DFT results

Cl-covered Si(100)-p(2×1) with all dimers doubly occupied (one Cl per dimer Si), C atom (in C11H13Hf; bonded to H, 2 C and Hf; one of 10 alike) of reacted HfCp2Me2 (split into C11H13ClHf (with Cl from the slab, with no bond to the surface) and CH3 (on Si)), adsorption density 0.85 nm⁻² by r2SCAN ΔSCF on r2SCAN+rVV10 geometries (remark: not checked against measurements; other products may be lower) -> core-level C 1s binding-energy shift (relative to C bonded to H, 2 C and Hf in gaseous HfCp2Me2) -0.45 eV, initial-state part of the C 1s shift (relative to C bonded to H, 2 C and Hf in gaseous HfCp2Me2) 0.45 eV, final-state (screening) part of the C 1s shift (relative to C bonded to H, 2 C and Hf in gaseous HfCp2Me2) -0.90 eV
hydroxylated α-Al2O3 (0001) facet with bridge-bonded OH at a surface concentration of 15.3/nm², C atom (in C2H6Si; bonded to 3 H and Si; one of 2 alike) of the adsorbed product of the step O-H* + O-SiMe2(NMe2)* → (O)2SiMe2* + HNMe2 (earlier: SiMe2(NMe2)2 binds at O-H and loses NMe2 as HNMe2), adsorption density 0.73 nm⁻² by PBEsol ΔSCF on r2SCAN+rVV10 geometries (remark: not checked against measurements; the product may have lower forms) -> core-level C 1s binding-energy shift (relative to C bonded to 3 H and Si in gaseous SiMe2(NMe2)2) -1.46 eV
(0001)-oriented β-Si3N4 with surface concentrations of 6.0 × 10¹⁴ NH2/cm² and 6.0 × 10¹⁴ NH/cm², C atom (in C3H7Cl2Si; bonded to 2 H and 2 C) of the adsorbed product of the step N-H* + Si(nPr)Cl3 → N-Si(nPr)Cl2* + HCl, adsorption density 0.67 nm⁻² by HSE06 ΔSCF on r2SCAN+rVV10 geometries (remark: not checked against measurements; the product may have lower forms) -> core-level C 1s binding-energy shift (relative to C bonded to 2 H and 2 C in gaseous Si(nPr)Cl3) -1.92 eV
hydroxylated (0001) slab of hexagonal La2O3 (OH coverage: 10.0 nm⁻²), C atom (in C6H16HfN2; bonded to 3 H and C; one of 2 alike) of the adsorbed product of the step O-H* + O-Hf(NEtMe)3* → (O)2Hf(NEtMe)2* + HNEtMe (earlier: Hf(NEtMe)4 binds at O-H and loses NEtMe as HNEtMe), adsorption density 0.83 nm⁻² by HSE06 ΔSCF on r2SCAN+rVV10 geometries (remark: not checked against measurements; one of several forms of this termination; the surface is metastable, as it has a lower form; the product may have lower forms; a little less sure, as it converged slowly) -> core-level C 1s binding-energy shift (relative to C bonded to 3 H and C in gaseous Hf(NEtMe)4) -1.49 eV
bare RuAl(110), C atom (in C2H5S; bonded to 3 H and C) of reacted EtSH (split into C2H5S (on Ru) and H (on Ru)), coverage 1.00 per nm² by RPBE ΔSCF on r2SCAN+rVV10 geometries (remark: not checked against measurements; other products may be lower) -> core-level C 1s binding-energy shift (relative to C bonded to 3 H and C in gaseous EtSH, after adding the adsorbate-free surface's work function) -1.46 eV
monoclinic hafnium dioxide (space group #14), defect pair of a C substitutional on O and a N substitutional on O, charge +1, on the O site with 3 Hf at 2.04 to 2.14 Å, atom: C with 1 N at 1.30 Å and 4 Hf at 2.31 to 2.84 Å, part of the defect by HSE06 ΔSCF on r2SCAN geometries (remark: such values missed their lab check) -> core-level C 1s binding-energy shift (relative to interstitial C at charge +4) -7.82 eV
(2×2)-O/Ru(0001) (0.25 ML, hcp hollow), C atom (bonded to H, C and N; C-C 1.36 Å, C-N 1.37 Å) of intact adsorbed imidazole, adsorption density 0.99 nm⁻² by r2SCAN ΔSCF on r2SCAN+rVV10 geometries (remark: not checked against measurements; the hole is probably overscreened in this small cell) -> core-level C 1s binding-energy shift (relative to C bonded to H, C and N in gaseous imidazole, 1.37 and 1.37 Å from its heavy neighbours, after adding the adsorbate-free surface's work function) -0.22 eV, final-state (screening) part of the C 1s shift (relative to C bonded to H, C and N in gaseous imidazole, 1.37 and 1.37 Å from its heavy neighbours, after adding the adsorbate-free surface's work function) -2.07 eV
Ir(111), with a quarter layer of O in fcc hollows (2×2), C atom (in C2H5; bonded to 2 H and C, and to O of the surface) of reacted AlEt3 (split into C4H10Al (on Ir and O) and C2H5 (on O)), coverage 0.98 per nm² by RPBE ΔSCF on r2SCAN+rVV10 geometries (remark: not checked against measurements; other products may be lower) -> core-level C 1s binding-energy shift (relative to C bonded to 2 H, C and Al in gaseous AlEt3, after adding the adsorbate-free surface's work function) 1.97 eV
clean W(110), C atom (bonded to H, 2 C and Ru; one of 5 alike) of intact adsorbed RuCp2, adsorption density 0.88 nm⁻² by PBEsol ΔSCF on r2SCAN+rVV10 geometries (remark: not checked against measurements; partly dissociated, with a bond stretched by over 18%) -> core-level C 1s binding-energy shift (relative to C bonded to H, 2 C and Ru in gaseous RuCp2, after adding the adsorbate-free surface's work function) -0.69 eV
O-covered Mo(110) (0.50 ML, threefold sites, 2×1), C atom (bonded to 3 H and C; 2.5 Å above the adsorbate-free surface's top heavy atom) of intact adsorbed acetylacetone (enol), adsorption density 0.89 nm⁻² by PBEsol ΔSCF on r2SCAN+rVV10 geometries (remark: not checked against measurements; at best metastable, as a reacted form is lower) -> core-level C 1s binding-energy shift (relative to C bonded to 3 H and C in gaseous Hacac, 1.50 Å from its heavy neighbour, after adding the adsorbate-free surface's work function) -0.84 eV
monoclinic ZrO2 (space group P21/c), C on O's site next to Ge on Zr's site, charge -2, on the O site with 4 Zr at 2.15 to 2.27 Å, atom: C with 1 Ge at 1.90 Å and 3 Zr at 2.24 to 2.31 Å, part of the defect by HSE06 ΔSCF on r2SCAN geometries (remark: such values missed their lab check) -> core-level C 1s binding-energy shift (relative to interstitial C at charge +4) -11.51 eV
α-cristobalite SiO2(101) with 4.9 single silanols per nm², C atom (in C9H23Al2O2; bonded to 3 H and Al; one of 3 alike) of the adsorbed product of the step O-SiMe3* + [AlMe2(OiPr)]2 → O-Al2Me3(OiPr)2* + SiMe4 (earlier: SiMe3(NMe2) binds at O-H and loses NMe2 as HNMe2), coverage 0.61 per nm² by HSE06 ΔSCF on r2SCAN+rVV10 geometries (remark: not checked against measurements; the product may have lower forms) -> core-level C 1s binding-energy shift (relative to C bonded to 3 H and Al in gaseous [AlMe2(OiPr)]2) 0.03 eV
SiO2 on the polar planes of SiC (4H polytype, model 3), C atom (bonded to 4 Si at 1.80 to 1.88 Å; 2.6 Å from the defect's centre; 1.5 Å into the 4H-SiC from the interface at the Si face (0001) of 4H-SiC) at a C dangling bond (backed by three Si, a C adatom on the hollow site) (charge -1; 0.4 Å into the amorphous SiO2 from the interface at the Si face (0001) of 4H-SiC) in a stack by r2SCAN ΔSCF on HSE06 geometries (remark: atoms' shifts narrowly missed their lab check; one small model of the interface) -> core-level C 1s binding-energy shift (relative to the mean line inside the 4H-SiC without the defect) -1.30 eV
clean (100) surface of TiN, C atom (bonded to 2 C, and to Ti of the surface; one of 2 alike) of intact adsorbed 3-hexyne, adsorption density 0.86 nm⁻² by RPBE ΔSCF on r2SCAN+rVV10 geometries (remark: not checked against measurements; a bond of the surface opens) -> core-level C 1s binding-energy shift (relative to C bonded to 2 C in gaseous hexyne, after adding the adsorbate-free surface's work function) -3.94 eV
clean Al(111), C atom (in CF; bonded to F, and to 3 Al of the surface) of reacted CF2 (split into CF (on Al) and F (on Al)), adsorption density 0.91 nm⁻² by PBEsol ΔSCF on r2SCAN+rVV10 geometries (remark: not checked against measurements; other products may be lower) -> core-level C 1s binding-energy shift (relative to C bonded to 2 F in gaseous CF2, after adding the adsorbate-free surface's work function) -10.09 eV
bare C54-TiSi2(001), C atom (bonded to O and 2 C, and to Si of the surface) of intact adsorbed acetone, coverage 0.64 per nm² by RPBE ΔSCF on r2SCAN+rVV10 geometries (remark: not checked against measurements; the thin slab distorts; the surface is metastable, as it has a lower form) -> core-level C 1s binding-energy shift (relative to C bonded to O and 2 C in gaseous acetone, after adding the adsorbate-free surface's work function) -4.15 eV
4H-SiC (space group P63mc), B on Si's site next to interstitial H, 4H polytype, charge 0, on the Si site with 4 C at 1.89 to 1.90 Å, atom: C with 1 H at 1.09 Å and 3 Si at 1.86 Å, 1.1 Å from the defect by r2SCAN ΔSCF (remark: such values missed their lab check; it made C-H's shift too negative; r2SCAN's shift here is over 25% off that measured for like bonds) -> core-level C 1s binding-energy shift (relative to the same site in the perfect crystal) 0.07 eV, core-level C 1s binding-energy shift (relative to the mean over C's sites in the perfect crystal) 0.05 eV
clean (110) surface of NiAl, C atom (bonded to 2 H, N and C) of intact adsorbed HNEtMe, adsorption density 1.08 nm⁻² by RPBE ΔSCF on r2SCAN+rVV10 geometries (remark: not checked against measurements; the hole is probably overscreened in this small cell) -> core-level C 1s binding-energy shift (relative to C bonded to 2 H, N and C in gaseous HNEtMe, after adding the adsorbate-free surface's work function) -0.58 eV
hydroxylated anatase TiO2 (001) facet with 4.7 singly coordinated OH groups per nm², C atom (in C5H16NSi, which has no bond to the surface; bonded to 3 H and Si; C-Si 1.85 Å; one of 2 alike) of reacted SiMe3(NMe2) (turned into C5H16NSi (with H from the slab, with no bond to the surface)), adsorption density 0.78 nm⁻² by PBEsol ΔSCF on r2SCAN+rVV10 geometries (remark: not checked against measurements; the real surface's full reconstruction is left out; other products may be lower) -> core-level C 1s binding-energy shift (relative to C bonded to 3 H and Si in gaseous SiMe3(NMe2)) 0.54 eV
clean (010)-oriented NiSi surface (Pnma convention, b shorter than a and c), C atom (bonded to H and 2 C, and to Ni of the surface) of intact adsorbed acetylacetone (enol), adsorption density 0.89 nm⁻² by r2SCAN ΔSCF on r2SCAN+rVV10 geometries (remark: not checked against measurements; the thin slab distorts; the surface is metastable, as it has a lower form) -> core-level C 1s binding-energy shift (relative to C bonded to H and 2 C in gaseous Hacac, after adding the adsorbate-free surface's work function) -0.72 eV, initial-state part of the C 1s shift (relative to C bonded to H and 2 C in gaseous Hacac, after adding the adsorbate-free surface's work function) 1.95 eV, final-state (screening) part of the C 1s shift (relative to C bonded to H and 2 C in gaseous Hacac, after adding the adsorbate-free surface's work function) -2.67 eV
cubic diamond (carbon), Sn at a substitutional site, charge 0, atom: C with 3 C at 1.50 Å and 1 Sn at 1.88 Å, 1.9 Å from the defect by r2SCAN ΔSCF (remark: such values missed their lab check) -> core-level C 1s binding-energy shift (relative to the perfect crystal) -1.50 eV, initial-state part of the C 1s shift (relative to the perfect crystal) -1.37 eV, final-state (screening) part of the C 1s shift (relative to the perfect crystal) -0.13 eV
bare AlN(10-10), C atom (bonded to 3 H and C; one of 2 alike) of intact adsorbed iPrOH, coverage 1.08 per nm² by PBEsol ΔSCF on r2SCAN+rVV10 geometries (remark: not checked against measurements; at best metastable, as a reacted form is lower) -> core-level C 1s binding-energy shift (relative to C bonded to 3 H and C in gaseous iPrOH) -0.26 eV
Si0.5Ge0.5(100)-(2×1), with one H on each dimer atom, C atom (in C9H24HfN3; bonded to 2 H, N and C; one of 3 alike) of the adsorbed product of the step Si-H* + Hf(NEtMe)4 → Si-Hf(NEtMe)3* + HNEtMe, coverage 0.82 per nm² by HSE06 ΔSCF on r2SCAN+rVV10 geometries (remark: not checked against measurements; one random arrangement of the alloy; the product may have lower forms) -> core-level C 1s binding-energy shift (relative to C bonded to 2 H, N and C in gaseous Hf(NEtMe)4) -0.02 eV
clean Cu(111), C atom (bonded to H and 2 C, and to Cu of the surface; one of 4 alike) of intact adsorbed CpH, adsorption density 1.14 nm⁻² by RPBE ΔSCF on r2SCAN+rVV10 geometries (remark: not checked against measurements) -> core-level C 1s binding-energy shift (relative to C bonded to H and 2 C in gaseous CpH, 1.35 and 1.49 Å from its heavy neighbours, after adding the adsorbate-free surface's work function) -1.32 eV
bare amorphous InGaZnO4, C atom (bonded to H and 2 C; one of 3 alike) of intact adsorbed pyridine, coverage 0.86 per nm² by r2SCAN ΔSCF on r2SCAN+rVV10 geometries (remark: not checked against measurements; one small patch, and a learned potential made the glass) -> core-level C 1s binding-energy shift (relative to C bonded to H and 2 C in gaseous pyridine, 1.39 and 1.39 Å from its heavy neighbours) 0.75 eV, initial-state part of the C 1s shift (relative to C bonded to H and 2 C in gaseous pyridine, 1.39 and 1.39 Å from its heavy neighbours) 1.78 eV, final-state (screening) part of the C 1s shift (relative to C bonded to H and 2 C in gaseous pyridine, 1.39 and 1.39 Å from its heavy neighbours) -1.03 eV
bare Ta(110), C atom (in CO; bonded to O, and to 3 Ta of the surface) of the adsorbed product of the step Ru(dmbd)(CO)3 → Ru(dmbd)(CO)2* + CO* (dmbd = 2,3-dimethylbutadiene), coverage 0.81 per nm² by RPBE ΔSCF on r2SCAN+rVV10 geometries (remark: not checked against measurements; the product may have lower forms) -> core-level C 1s binding-energy shift (relative to C bonded to O and Ru in gaseous Ru(dmbd)(CO)3, after adding the adsorbate-free surface's work function) -3.84 eV